Within transition-state theory on rev-vdW-DF2//r²SCAN+rVV10 (no better than guessing on published processes), the initial uptake of tricarbonyl(trimethylenemethane)ruthenium after the inhibitor butylphosphonic acid (100 Pa; a full layer wherever it stays) on Cu2O(100) model of Cu native oxide with 5.6 bridging OH nm⁻² compared with amorphous SiO2 with 4.1 OH nm⁻² (precursor at 10 Pa) (remark: this method missed its lab check on sticking probabilities; first steps on ideal surfaces, not a film's selectivity; one patch of a glass that a learned potential made; the reference surface relaxed to a lower form; the slab has a lower form; this approach missed its lab check on selectivity; uptake on SiO2 may be too high; uptake on oxidised Cu may be too low) is found to have a log10 of the uptake rate on oxidised Cu over that on SiO2 at 150 °C of -63.9, a log10 of the uptake rate on oxidised Cu over that on SiO2 at 250 °C of -51.5 and a log10 of the uptake rate on oxidised Cu over that on SiO2 at 350 °C of -43.1.